Calculated properties

With DD-PBE0 on HSE06 geometries, we obtain for the vacancy-Ge pair (v(Ga)–Ge(Ga)) in wurtzite GaN (charge +1, spin 3/2, about C1 symmetry, nucleus: Ga with 4 N at 1.93 to 1.94 Å, 1.93 Å from the atom with the most spin) (remark: the ground state is unsure; the isotropic part lacks core polarization) an isotropic ⁶⁹Ga hyperfine coupling a of -33.9 MHz and an axial ⁶⁹Ga hyperfine coupling b (A∥ = a + 2b) of -0.47 MHz.